Compound & Symmetry & Functional & Remark & Alloy formation enthalpy from the Immm parent compounds La$_3$GeSe$_2$ and La$_3$GeS$_2$ [meV per atom] \\
\hline
monoclinic Ge$_2$La$_6$SSe$_3$ & C2, #5 & LDA & doubtful: it includes the strain energy of another functional's geometry & 2.641 \\